compound & symmetry & system & theory & result \\
\hline
CaMg15Si8 & F-43m & temperature: 300, doping: 20 & r²SCAN & conductivity mass with 10²⁰ electrons per cm³ at 300 K 0.40 mₑ; complexity factor with 10²⁰ electrons per cm³ at 300 K 3.5; peak power factor with electrons at 300 K for 10 fs 10.2 μW/(cm K²); peak power factor with electrons at 300 K for 10 fs along the best axis 10.2 μW/(cm K²); ratio of the best axis's peak power factor with electrons at 300 K to the worst axis's at that doping 1.0; conductivity mass with 10²⁰ holes per cm³ at 300 K 0.47 mₑ \\
As$_{8}$CdGa$_{6}$Ge & F$\bar{4}$3m & temperature: 300, doping: 20 & r²SCAN with spin-orbit coupling & conductivity mass with 10²⁰ electrons per cm³ at 300 K 0.31 mₑ; conductivity mass with 10²⁰ holes per cm³ at 300 K 0.53 mₑ \\